Computed values

PBEsol on HSE06 geometries predicts that the N_O–Zn_In center in bixbyite indium oxide (charge +2, spin 1, on the In site with 6 O at a mean 2.19 Å, about C1 symmetry) has a net spin on all the In atoms of 0.07 electrons, a net spin on all the N atoms of 1.11 electrons, a net spin on all the O atoms of 0.77 electrons and a net spin on all the Zn atoms of 0.04 electrons.